First-principles data

Calculations on a freestanding sheet of ordered Hf0.75Ti0.25Se2 (in-plane uniaxial ε = +1%, ⊥ shortest lattice translation) with PET-OMat-S (machine-learned potential) yield a total energy per atom referenced to zero strain of 0.814 meV per atom and a σ2D (uniaxial, tensile positive) of 0.628 N/m.
With PBE+D4, we obtain for beta-disodium disulfide in P6_3/mmc (ε_[0001] = +0.5%, uniaxial) a total energy per atom referenced to zero strain of 0.082 meV per atom and an axial stress under uniaxial loading (tensile positive) of 0.242 GPa.